Crystal & Symmetry & Method & Computed band gap E$_{g}$ [eV] \\
\hline
Sr$_{3}$H$_{3}$I$_{2}$Br & Pmm2 & r²SCAN+rVV10 & 3.80 \\
Ba$_{2}$PbTeO$_{6}$ & R$\bar{3}$ & DFT-HSE06 & 3.22 \\